DFT results

compound  space group  case  theory  remark  result
pristine monoclinic HfO2(-111)  -  surface Hf atom (bonded to 6 O, and to F of the adsorbate; 0.8 Å below the adsorbate-free surface's top heavy atom) beside the adsorbed product of the step MoF6 → MoF5* + F*, 0.76 nm⁻² coverage  HSE06 ΔSCF on r2SCAN+rVV10 geometries  its lab check passed, but had no case like this; its calibration, in a metal, may not carry over; the product may have lower forms; less sure for a transition metal in a compound  BE(Hf 4f7/2) relative to E_vac of the surface prior to adsorption (single-line experimental calibration) 21.68 eV
amorphous multicomponent oxide with In, Ga and Zn cations in a mole ratio of 5:1:6  -  O atom (neighbours Zn at 1.98 Å (which has 4 O), Zn at 1.99 Å (5 O), Zn at 2.04 Å (4 O), In at 2.20 Å (5 O); 2.46 Å from the defect) at interstitial H (charge 0; as H on metal; nearest metals Zn at 1.7 Å, In at 2.5 Å, Zn at 3.1 Å, In at 3.1 Å and In at 3.3 Å)  LAK on r2SCAN geometries  a learned potential made the glass; the structure isn't a minimum in HSE06; this form is never the stable one in HSE06  A_iso(¹⁷O) -43.1 MHz; oxygen-17 principal hyperfine parameter A of smallest magnitude -22.7 MHz; principal value of A(¹⁷O) with the second-largest magnitude -23.0 MHz; principal ¹⁷O hyperfine coupling constant of largest magnitude -83.5 MHz
beta-silicon nitride  P63/m  complex formed by a C-for-N substitution and a C-for-N substitution (C_N–C_N), charge -1, spin 1/2, on the N site with 3 Si at a mean 1.73 Å and the N site with 3 Si at a mean 1.73 Å, about C3h symmetry, nucleus: N with 3 Si at 1.74 Å, 3.0 Å from the atom with the most spin, mean of 2 alike  HSE06 hybrid DFT  this charge is never the stable one  site-projected net spin of p character (PAW sphere) 0.016 electrons
gaseous TaBr  -  name: tantalum monobromide  CCSD(T)//ωB97X-D3(BJ)  not checked against measurements; a ground state's spin is unsure  adiabatic EA 1.31 eV
amorphous multicomponent oxide with In, Ga and Zn cations in a mole ratio of 10:1:1  -  O atom (bonded to 4 In; 3.48 Å from the defect) at an O vacancy holding one H (charge +1; as H on metal; the missing O was bonded to 2 In and 1 Ga; nearest metals Ga at 2.0 Å, In at 2.4 Å, In at 2.7 Å, In at 3.1 Å and In at 3.3 Å)  LAK on r2SCAN geometries  such values missed their lab check; a learned potential made the glass  ¹⁷O quadrupole coupling constant (C_Q) 2.64 MHz
amorphous InGaZnO4 (cooled at 3 K/ps)  -  interstitial H (charge 0; as H on metal; nearest metals Zn at 1.8 Å, Zn at 1.9 Å, Ga at 2.5 Å, Zn at 2.8 Å and Ga at 3.2 Å)  LAK on r2SCAN geometries  not checked against measurements; a learned potential made the glass; the structure isn't a minimum in HSE06; this form is never the stable one in HSE06  rms EPR linewidth ΔB_rms (whole pattern, In, Ga and H hyperfine structure) 15.5 mT; rms width of the whole ESR spectrum from In, Ga and H hyperfine coupling with the dominant nucleus omitted 7.3 mT; spin participation number divided by the number of atoms in the cell (N ≈ 170) 0.041
aqueous [Pb(NH2OH)2(H2O)4]²⁺  -  octahedral, singlet, ligand bound by 1 O on N and 1 amine N, protonated at O on N and amine N; ligand, in any protonation state: hydroxylamine  B3LYP-D4/C-PCM with 12 explicit outer waters  -  mean bond length from Pb to the ligand's O on N 2.518 Å; average Pb–N(amino) bond distance 2.578 Å; ⟨r(Pb–OH2)⟩ 2.749 Å; count of donated hydrogen bonds to outer-sphere water 8; hydrogen-bond number NHB (donor: outer waters, acceptor: solute) 5
bare W(110) surface  -  reaction Ru(dmbd)(CO)3 → C9H9O3Ru* + H* (by C-H scission; Ru(dmbd)(CO)3 = tricarbonyl(2,3-dimethylbutadiene)ruthenium), cell footprint 1.13 nm²  r2SCAN+rVV10  not checked against measurements  reaction energy to the adsorbed products, relative to the separated reactants -5.79 eV
amorphous In-Ga-Zn oxide (In:Ga:Zn = 3:1:1)  -  H atom (neighbours In at 1.82 Å (which has 4 O), In at 1.99 Å (5 O); nearest O at 2.92 and 2.93 Å) at an O vacancy holding two H (charge +2; as one H on metal and a hydroxyl; the missing O was bonded to 3 In; nearest metals In at 1.8 Å, In at 2.5 Å, In at 2.7 Å, Zn at 3.3 Å and In at 3.5 Å)  LAK on r2SCAN geometries  such values missed their lab check, which had only other elements; a learned potential made the glass  ²H C_Q 0.062 MHz; quadrupolar asymmetry 0.23
amorphous TiO2 with 4.1×10¹⁴ OH/cm²  -  reaction C3H9OSi* + H2O → C3H10OSi + OH* at a full inhibitor layer of (dimethylamino)trimethylsilane (bound by SiMe3(NMe2) + H* → SiC3H9* + C2H7N; 3.4 per nm²), 1.46 nm² supercell, gas pressure 10 Pa  transition-state theory on rev-vdW-DF2//r2SCAN+rVV10  r2SCAN+rVV10 missed its lab check on layers' densities and losses; one patch of a glass that a learned potential made  log10 of the site-normalised net rate (s⁻¹) at 150 °C, parallel reactions not considered -3.6; log10 of the site-normalised net rate (s⁻¹) at 250 °C, parallel reactions not considered -2.7; log10 of the site-normalised net rate (s⁻¹) at 350 °C, parallel reactions not considered -2.2; log10 of the site-normalised net rate (s⁻¹) at 450 °C, parallel reactions not considered -1.7
tetragonal (P42/nmc) HfO2 with Ce on 6.25% of the cation sites  -  stress-free, one quasi-random Hf30Ce2O64 cell  r2SCAN+rVV10  not checked against measurements  average high-frequency dielectric constant ε∞ 4.92
bare W(110) against amorphous Si3N4 having 4.3 NH2 and 4.3 NH sites per nm²  -  initial uptake of triethylaluminium with no inhibitor, partial pressure of the precursor: 10 Pa  transition-state theory on optB88-vdW//r2SCAN+rVV10 (no better than guessing on published processes)  r2SCAN+rVV10 missed its lab check on sticking probabilities; first steps on ideal surfaces, not a film's selectivity; one patch of a glass that a learned potential made; the slab has a lower form; this approach missed its lab check on selectivity; uptake on W(110) may be too high  log10 of the uptake selectivity for W(110) over Si3N4 (ratio of rates) at 150 °C 0.0; log10 of the uptake selectivity for W(110) over Si3N4 (ratio of rates) at 250 °C 0.1; log10 of the uptake selectivity for W(110) over Si3N4 (ratio of rates) at 350 °C 0.6
bare Pt(111) surface  -  reaction Ru(tmm)(CO)3 → C7H5O3Ru* + H* (by C-H scission; Ru(tmm)(CO)3 = tricarbonyl(trimethylenemethane)ruthenium) at a full inhibitor layer of butanethiol (bound by BuSH → C4H9S* + ½ H2; 5.4 per nm²), less one molecule per cell,, 1.67 nm² supercell, gas pressure 10 Pa  transition-state theory on rev-vdW-DF2//r2SCAN+rVV10  not checked against measurements; an unconfirmed saddle; with estimated vibrations  Arrhenius activation energy of the surface reaction starting from the adsorbed state at 250 °C 1.33 eV; log10 of the forward rate constant from the adsorbed state (s⁻¹) at 250 °C -1.1; log10(k_rev/s⁻¹) at 250 °C 9.2; log10 γ (γ = reaction probability per collision) at 250 °C -14.8
(307)[010] symmetric tilt GB in C11b-structure MoSi2  -  -  PBEsol + Landauer transport  the same calculation in r2SCAN missed its lab check on pure metals' clean boundaries; sensitive to the cell, as the crystal has few channels  resistance-area product 10.2 fΩ m²; average electron reflection coefficient 61.2 %; Landauer–Büttiker conductance per unit area 0.05984 ×10¹⁵ S/m²
aqueous conversion of [In(HP2O7)(OH)(H2O)3]⁻ (octahedral, singlet, ligand bound by 2 phosphoryl O, protonated at phosphoryl O) to [In(HP2O7)(OH)(H2O)2]⁻ (trigonal bipyramidal, singlet, ligand bound by 2 phosphoryl O, protonated at phosphoryl O)  -  balanced by liquid water; ligand, in any protonation state: pyrophosphate  ωB97M-V/SMD//B3LYP-D4 with no outer waters  not checked against measurements  ΔG°(25 °C) 17.0 kJ/mol
the gas-phase addition MoO2(acac)2 + H2 → MoH(O)(acac)2(OH)  -  acac: acetylacetonate  PW6B95-D3(BJ)//ωB97X-D3(BJ)  not checked against measurements  activation enthalpy ΔH‡ at 298 K for the singlet pathway from isolated reactants 211.7 kJ/mol